Calculated properties

Si₃CSn₂ in P3m1
functional: LAK
electronic density of states near the Fermi level (within about 0.4 eV): 0.076 states/eV per atom

Cu₃Zn in P-6m2, neutral Zn vacancy defect (Vac_Zn), 36-atom supercell
functional: GGA-PBE
electronic density of states near the Fermi level (within about 0.4 eV): 0.298 states/eV per atom

Pt₂SSeTe₂ in Pm
functional: r²SCAN
electronic density of states near the Fermi level (within about 0.4 eV): 0.301 states/eV per atom

TiCu₆Ga in P4/mmm
functional: rev-vdW-DF2
electronic density of states near the Fermi level (within about 0.4 eV): 0.660 states/eV per atom

NbWSn₂S₈ in Cm
functional: PBE+D3(BJ)
electronic density of states near the Fermi level (within about 0.4 eV): 0.366 states/eV per atom

PdS₂ in Pbca, neutral Pd interstitial (Pdᵢ), 24-atom supercell
functional: LDA
remark: doubtful: the average over energy may be far from the value at the Fermi level itself, and can even change the other way
electronic density of states near the Fermi level (within about 0.4 eV): 0.271 states/eV per atom

Sn₂TeS₂Se in Cm
functional: RPBE+D3+SOC
electronic density of states near the Fermi level (within about 0.4 eV): 0.171 states/eV per atom

CSi₃ in P2/m
functional: GFN1-xTB (tight binding)
electronic density of states near the Fermi level (within about 0.4 eV): 0.137 states/eV per atom

VN in P6₃/mmc, Mn-on-vanadium substitution (Mn_V), 1 of 18 replaced
functional: GGA-PBEsol
remark: doubtful
electronic density of states near the Fermi level (within about 0.4 eV): 0.503 states/eV per atom

Ti₂WMoAl₁₂ in I4/mmm
functional: GGA-PBE
electronic density of states near the Fermi level (within about 0.4 eV): 0.341 states/eV per atom

(010) orthorhombic PtSi surface in Pnma, 9.0 Å thick
functional: LDA
electronic density of states near the Fermi level (within about 0.4 eV): 0.362 states/eV per atom

TiSSe in P3m1, Br substituting for Se (site 3 of 3), 1 in 12
functional: PBE+D3(BJ)
electronic density of states near the Fermi level (within about 0.4 eV): 0.310 states/eV per atom

Hf₄Zr₂C₃N₃ in C2/m
functional: LDA
electronic density of states near the Fermi level (within about 0.4 eV): 0.277 states/eV per atom
mixing energy relative to Zr₂CN and Hf₂CN in the C2/m structure: 0.352 meV/atom

WSiC₂ in P3m1, P-on-C substitution (P_C) (next to 4 Si), 1 of 16 replaced
functional: r²SCAN
electronic density of states near the Fermi level (within about 0.4 eV): 0.291 states/eV per atom

SnGe in P-3m1, P-on-Ge substitution (P_Ge), 1 of 18 replaced
functional: r²SCAN+SOC
electronic density of states near the Fermi level (within about 0.4 eV): 0.222 states/eV per atom

SiSn in Pmma
functional: GGA-PBE
electronic density of states near the Fermi level (within about 0.4 eV): 0.122 states/eV per atom
VRH shear modulus G: 33.53 GPa
isotropic Young's modulus in the Voigt–Reuss–Hill (VRH) scheme: 83.41 GPa

LiFeVO₄ in Cmcm
functional: LDA
remark: doubtful
electronic density of states near the Fermi level (within about 0.4 eV): 0.405 states/eV per atom
spin polarization ratio near the Fermi energy: -99.22 %

CoNi₃Si₄ in P2₁/m
functional: GGA-PBE
electronic density of states near the Fermi level (within about 0.4 eV): 0.295 states/eV per atom

HfTa₄C₅ in R-3m, Ti-on-Hf substitution (Ti_Hf), 1 of 4 replaced
functional: r²SCAN
electronic density of states near the Fermi level (within about 0.4 eV): 0.278 states/eV per atom

SnSi₂Ge₃ in P3m1
functional: LDA
electronic density of states near the Fermi level (within about 0.4 eV): 0.077 states/eV per atom

LiIn in Pm-3m, neutral Li vacancy defect (Vac_Li), 32-atom supercell
functional: LDA
electronic density of states near the Fermi level (within about 0.4 eV): 0.312 states/eV per atom

TiNbB2 in Amm2, neutral H interstitial, 28-atom cell
functional: GGA-PBEsol
remark: doubtful: the average over energy may be far from the value at the Fermi level itself, and can even change the other way
electronic density of states near the Fermi level (within about 0.4 eV): 0.373 states/eV per atom

Ti₃Co₃Ge₂Si in P3, Ga-on-Ge substitution (Ga_Ge) (next to 6 Co and 3 Ti), 1 of 6 replaced
functional: LDA
electronic density of states near the Fermi level (within about 0.4 eV): 0.761 states/eV per atom

fcc Ir in Fm-3m, neutral O in an interstitial position (Oᵢ), 27-atom supercell
functional: GGA-PBE
electronic density of states near the Fermi level (within about 0.4 eV): 0.890 states/eV per atom